Computed values

- monoclinic MnPt2Co3 (space group C2/m): HISS density of states within about 0.2 eV of the Fermi energy 0.220 states/eV per atom, spin polarisation of the electronic states near the Fermi level -12.05 %, largest local spin magnetic moment μ_spin 4.355 μB
- hexagonal RuGe (space group P6/mmm): BEEF-vdW density of states within about 0.2 eV of the Fermi energy 1.330 states/eV per atom
- rhombohedral In3Te4 (space group R-3m), applied [11-20]–[0001] shear of +2.25%: rVV10 density of states within about 0.2 eV of the Fermi energy 0.267 states/eV per atom, strain energy 0.570 meV per atom, shearing stress (τ) 0.250 GPa
- AuNi2InSb (space group P3m1): DFT (PBEsol) density of states within about 0.2 eV of the Fermi energy 0.407 states/eV per atom, Voigt–Reuss–Hill shear modulus 45.03 GPa, VRH Young's modulus 121.2 GPa, stiffness matrix element C11 194.8 GPa, stiffness matrix element C12 121.0 GPa, stiffness matrix element C13 86.80 GPa
- TaMo2Te6 (space group C2/m): rev-vdW-DF2 density of states within about 0.2 eV of the Fermi energy 0.315 states/eV per atom
- tetragonal La2SiO2 (space group I4/mmm): HISS+SOC density of states within about 0.2 eV of the Fermi energy 0.240 states/eV per atom
- orthorhombic HfTa3Zr4 (space group Cmmm): r2SCAN meta-GGA density of states within about 0.2 eV of the Fermi energy 1.416 states/eV per atom
- tetragonal NbPd5Si (space group P4/mmm): r2SCAN meta-GGA density of states within about 0.2 eV of the Fermi energy 0.765 states/eV per atom, Voigt–Reuss–Hill shear modulus 59.69 GPa, VRH Young's modulus 162.6 GPa, stiffness matrix element C11 257.5 GPa, stiffness matrix element C12 182.3 GPa, stiffness matrix element C13 152.2 GPa
- rhombohedral Ti2NiAl3 (space group R-3m): PBEsol+SOC density of states within about 0.2 eV of the Fermi energy 1.077 states/eV per atom
- Fe5Co3PtNi (space group P4mm): r2SCAN meta-GGA density of states within about 0.2 eV of the Fermi energy 0.569 states/eV per atom, spin polarisation of the electronic states near the Fermi level -55.05 %, largest local spin magnetic moment μ_spin 3.070 μB
- hexagonal Cr2AlN (space group P6_3/mmc): r2SCAN meta-GGA density of states within about 0.2 eV of the Fermi energy 0.429 states/eV per atom, spin polarisation of the electronic states near the Fermi level 8.75 %, largest local spin magnetic moment μ_spin 2.119 μB
- orthorhombic HfRh5 (space group Cmmm), (100) in-plane biaxial strain of +3%, no out-of-plane cell relaxation: vdW-DF-cx density of states within about 0.2 eV of the Fermi energy 1.233 states/eV per atom
- tetragonal ordered PbSe0.5S0.5 (space group P-4m2), keeping the Hg2SeS lattice: DFT-LDA density of states within about 0.2 eV of the Fermi energy 0.309 states/eV per atom, average band velocity magnitude at EF 4.987 10⁵ m/s
- trigonal ZrW2S4Se2 (space group P-3m1): r2SCAN+rVV10 density of states within about 0.2 eV of the Fermi energy 0.276 states/eV per atom
- hexagonal CaNi3Si2 (space group P6/mmm): DFT (PBEsol) density of states within about 0.2 eV of the Fermi energy 0.624 states/eV per atom, Voigt–Reuss–Hill shear modulus 77.70 GPa, VRH Young's modulus 197.1 GPa, stiffness matrix element C11 208.1 GPa, stiffness matrix element C12 76.65 GPa, stiffness matrix element C13 108.2 GPa
- VReSe4 (space group Cm): r2SCAN+rVV10 density of states within about 0.2 eV of the Fermi energy 0.273 states/eV per atom
- orthorhombic Pt5Ag3 (space group Amm2), -1% biaxial strain parallel to (001): HSE06 hybrid DFT density of states within about 0.2 eV of the Fermi energy 0.561 states/eV per atom
- rhombohedral Zr2Hf2C3N (space group R-3m), keeping the Zr2Ti2C3N lattice: SCAN+rVV10 density of states within about 0.2 eV of the Fermi energy 0.138 states/eV per atom
- hexagonal Y3Ir2AgIn3 (space group P-62m): DFT-LDA density of states within about 0.2 eV of the Fermi energy 0.658 states/eV per atom
- tetragonal LaSb (space group P4/mmm): r2SCAN meta-GGA (remark: doubtful) density of states within about 0.2 eV of the Fermi energy 0.408 states/eV per atom, average band velocity magnitude at EF 3.580 10⁵ m/s
- tetragonal V2C (space group I4/mcm): LAK density of states within about 0.2 eV of the Fermi energy 0.439 states/eV per atom
- rhombohedral Co3AuSn6 (space group R-3m): r2SCAN+rVV10 density of states within about 0.2 eV of the Fermi energy 0.499 states/eV per atom
- orthorhombic WP2 (space group Cmc2_1): rSCAN density of states within about 0.2 eV of the Fermi energy 0.166 states/eV per atom
- orthorhombic SrPdNiSi5 (space group Imm2): r2SCAN meta-GGA density of states within about 0.2 eV of the Fermi energy 0.281 states/eV per atom